First-principles data

K2NaInF6 in Fm-3m / DFT (r2SCAN) / cell volume per atom 16 Å3/atom